## V_O + H near the interface of a-Al2O3 on a-SiO2, 1.2 Å into the amorphous Al2O3 from interface 1
HISS results
remark: one site in one model; the same calculation in HSE06 missed its lab check
thermodynamic charge-state transition energy (+1/-1) measured from the valence band top of amorphous Al2O3: 5.10 eV

## CoSi2, open step along [11-2] on the (111) surface, fluorite structure, unreconstructed, terrace ending in a whole Si-Co-Si layer, one layer high, from the vicinal (375) surface with terraces 9.4 Å wide, lowest-energy edge termination in PBEsol at midway chemical potentials, whose least coordinated atom is Si with 5 neighbours, with 1 more Si atom per period than the crystal and its terraces would have
RPBE on rescaled PBEsol geometries results
remark: such dipoles came out smaller than the few measured ones
step dipole moment per repeat unit (positive when it reduces the work function): 0.275 D

## Mg3Pt2Al [Fd-3m], r2SCAN structure
HSE06 results
ρ₀λ product (constant mean free path approximation): 18.3 ×10⁻¹⁶ Ω m²

## Mg at the Σ9 (114)[1-10] symmetric tilt grain boundary in bcc Mo, substituting for Mo, 2.37 solute atoms per nm²
r2SCAN results
closest Mg-Mo approach: 2.78 Å
net atomic charge of the Mg solute from Bader analysis: 1.57 e
Δδn (normal expansion, relative to clean GB): 0.07 Å

## tetragonal BaTiO3 [P4mm], Cr_i defect
r2SCAN results
remark: the perfect host is probably unstable at 0 K; a lower state may be missing
Cr local moment for q = +4 (PAW sphere): 1.70 μB
Cr local moment for q = +3 (PAW sphere): 2.43 μB
Cr local moment for q = +2 (PAW sphere): 3.09 μB

## InSb [F-43m], slip by 1/2[1-10] on (111), in the shuffle set, under 2% tensile biaxial strain in the plane
LDA on r2SCAN geometries results
remark: not checked against measurements
unstable stacking fault energy γ_usf with in-plane relaxation also allowed: 610 mJ/m²

## gaseous In(OH), name: hydroxoindium
B2GP-PLYP-D3(BJ)//ωB97X-D3(BJ) results
remark: not checked against measurements
ionisation energy (vertical): 9.22 eV
first adiabatic ionization energy: 9.15 eV

## fcc Rh(111)/S/fcc Rh(111) junction with 12.4 S atoms per nm², listed from the bottom up, close-packed rows parallel, the two leads twinned
r2SCAN results
remark: this method missed its lab check; an idealized interface; the parted faces rebuild; it has moments that may be an artifact; a lower structure may exist
minimum work of separation: 0.81 J m⁻²

## rhombohedral LaAlO3 [R-3c], vacancy of La, in its lowest form at each charge
HSEsol results
remark: rough, as the host's stress is far from linear; the supercell may bias an open shell's anisotropy; not checked against measurements
minimum principal component of the elastic dipole tensor, charge state -2, Fermi level at the valence band maximum (positive for expansion): -7.7 eV
middle eigenvalue of the elastic dipole tensor, charge state -2, EF at the valence band maximum (positive for lattice expansion): 2.9 eV
largest principal elastic dipole component, q = -2, Fermi level referenced to and set at the VBM (positive sign for lattice dilation): 5.2 eV

## a free-standing (111) film of 5 cation layers cut from polar orthorhombic (Pca21) Hf0.5Zr0.5O2, polar axis c, Hf and Zr in alternate planes, with 2 × (O replaced by NH) on each face per 45 Å² cell
r2SCAN+rVV10 results
remark: not checked against measurements
out-of-plane distance between metal-ion layers 1 and 2, numbered from the positively poled face: 2.954 Å
out-of-plane distance between metal-ion layers 2 and 3, numbered from the positively poled face: 2.965 Å
out-of-plane distance between metal-ion layers 3 and 4, numbered from the positively poled face: 2.966 Å
out-of-plane distance between metal-ion layers 4 and 5, numbered from the positively poled face: 2.894 Å

## α-quartz SiO2, v_O-Hf_Si pair, charge +1, spin 1/2, about C1 symmetry, nucleus: Si with 3 O at 1.58 to 1.59 Å, with the most spin
HSE06 results
remark: this charge is never the stable one; the isotropic part lacks core polarization
²⁹Si isotropic hyperfine coupling constant: -345 MHz
²⁹Si anisotropic hyperfine parameter b (with A∥ = a + 2b): -30.3 MHz

## cubic Sc2O3 [Ia-3], Zr on Sc's site, on the 8a site with 6 O neighbours at a mean 2.12 Å
r2SCAN with HSE06 band edges + a polaron self-interaction correction results
remark: less sure for a partly filled d or f shell; a charge may not be stable; the host's gap may be too narrow; this method missed its lab check
(+1/0) defect level above the top of the valence band: 4.91 eV
(+1/0) defect level below the bottom of the conduction band: 0.78 eV